MoRu3(0001) surface (P63/mmc), 8.6 Å film | GGA-PBE | γ_surf: 2.40 J/m2
InGaAlAs3(11-20) surface (P3m1), 8.2 Å film | HSEsol | theoretical E_gap: 1.68 eV